- Ag$_5$Cu$_2$ (space group C2/m), neutral Ag interstitial, 35-atom cell, Cu-rich: HSE06 (remark: doubtful: it includes the strain energy of another functional's geometry) defect formation energy 2.9 eV
- InGa$_3$Al$_2$As$_6$ (space group Pm), neutral Al-site vacancy (site 1 of 2), 48-atom cell, from the pure elements: LDA (remark: doubtful: it includes the strain energy of another functional's geometry) defect formation energy 4.0 eV
- Ta$_2$WV$_3$C$_6$ (space group C2/m), neutral Ta-site vacancy, 24-atom cell, from the pure elements: mBEEF (remark: doubtful: it includes the strain energy of another functional's geometry) defect formation energy 3.9 eV
- Ge$_5$Te$_6$ (space group C2/m), neutral Te-site vacancy (site 2 of 3), 33-atom cell, Ge-rich: rVV10 defect formation energy 0.3 eV
- MoMnGaN (space group P$\bar{3}$m1), neutral Mo-on-Mn antisite defect, 32-atom cell, from the pure elements: r²SCAN (remark: doubtful: it includes the strain energy of another functional's geometry) defect formation energy 0.2 eV
- ScPd$_{14}$Zn (space group P4/mmm), neutral Zn-on-Pd antisite defect (site 3 of 5), 32-atom cell, from the pure elements: SevenNet-0 (machine-learned potential) defect formation energy -1.1 eV
- K4Ta3NbO12 (space group Im-3m), neutral O vacancy (next to 1 Nb and 1 Ta), 40-atom cell, from the pure elements: optB86b-vdW (remark: doubtful: it includes the strain energy of another functional's geometry) defect formation energy 6.0 eV
- Ga6PAs2Sb3 (space group P3m1), neutral Sb-on-As antisite (site 1 of 2), 36-atom cell, from the pure elements: AM05 (remark: doubtful: it includes the strain energy of another functional's geometry) defect formation energy 0.4 eV
- W$_2$MoN$_3$ (space group C2), neutral N-site vacancy, 36-atom cell, from the pure elements: r2SCAN+SOC (remark: doubtful: it includes the strain energy of another functional's geometry) defect formation energy 0.0 eV
- KSb2Se4 (space group P-1), neutral Se-on-Sb antisite (3-fold site), 28-atom cell, from the pure elements: PBEsol (remark: doubtful) defect formation energy 1.4 eV
- La7RuPt4 (space group Cm), neutral Pt-on-La antisite (site 6 of 7), 36-atom cell, from the pure elements: PET-MAD-S 1.6 (machine-learned potential) defect formation energy 1.4 eV
- ScNi$_4$Zn (space group F$\bar{4}$3m), neutral Ni-site vacancy, 24-atom cell, from the pure elements: HSE06 (remark: doubtful: it includes the strain energy of another functional's geometry) defect formation energy 1.4 eV
- TiTaFeCo (space group F$\bar{4}$3m), neutral Ta-site vacancy, 32-atom cell, from the pure elements: SevenNet-0 (machine-learned potential) defect formation energy 2.0 eV
- Rb2PdAgF6 (space group I4/mmm), neutral Ag interstitial, 30-atom cell, from the pure elements: r²SCAN (remark: doubtful: it includes the strain energy of another functional's geometry) defect formation energy 2.0 eV
- LaCuO$_3$ (space group P2$_1$/c), neutral O-site vacancy (site 3 of 3), 40-atom cell, from the pure elements: HSE06 defect formation energy 1.3 eV
- Sc$_2$MoAl$_3$ (space group R$\bar{3}$m), neutral Sc-on-Al antisite defect, 24-atom cell, from the pure elements: LDA defect formation energy 1.4 eV